Calculations on Sc4In2O9 (space group #165) with r²SCAN shifted to the HSE06 gap yield a refractive index extrapolated to infinite wavelength of 2.00, an electronic part of the relative permittivity (εel) of 4.00, an optical constant n at 589 nm of 2.04, a birefringence Δn at long wavelengths of 0.057, a birefringence at a wavelength of 589 nm of 0.061 and an Abbe number (νd) of 37.
Calculations on Tl3Sm2ErSe6 (space group #12) with r²SCAN+rVV10 shifted to the HSE06 gap yield a refractive index extrapolated to infinite wavelength of 2.74, an electronic part of the relative permittivity (εel) of 7.53, an optical constant n at 589 nm of 3.01, a birefringence Δn at long wavelengths of 0.074, a birefringence at a wavelength of 589 nm of 0.096 and a lowest photon energy with direct absorption coefficient α_dir ≥ 1 μm⁻¹ of 2.74 eV.
Calculations on BaAl2Te4 (space group #125) with r²SCAN+rVV10 shifted to the HSE06 gap yield a refractive index extrapolated to infinite wavelength of 2.54, an electronic part of the relative permittivity (εel) of 6.45, an optical constant n at 589 nm of 2.74, a birefringence Δn at long wavelengths of 0.160, a birefringence at a wavelength of 589 nm of 0.207 and a lowest photon energy with direct absorption coefficient α_dir ≥ 1 μm⁻¹ of 3.20 eV.
Calculations on CaMg14TiO16 (space group Pmmm) with r²SCAN+U shifted to the HSE06 gap yield a refractive index extrapolated to infinite wavelength of 1.77, an electronic part of the relative permittivity (εel) of 3.14, an optical constant n at 589 nm of 1.80, a birefringence Δn at long wavelengths of 0.018, a birefringence at a wavelength of 589 nm of 0.023 and a lowest photon energy with direct absorption coefficient α_dir ≥ 1 μm⁻¹ of 3.82 eV.